DFT results

SevenNet-l3i5 (machine-learned potential) gives YSc6AlN8 (space group Pm) a bulk modulus of 190 GPa.